| compound | symmetry | method | result |
|---|---|---|---|
| Zr2Ti2O7 | P-1 | r2SCAN | volume per atom 11.6 Å³/atom |
| Li2MgSiSe4 | I-4 | r2SCAN+rVV10 | magnetization M 0.00 μB per atom |
| BaMn2SiP | P4/mmm | r2SCAN | volume per atom 21.1 Å³/atom |
| Li7N2Br | R3m | r2SCAN+rVV10 | ρ_calc 2.19 g/cm³; atomisation energy per atom 2.91 eV per atom |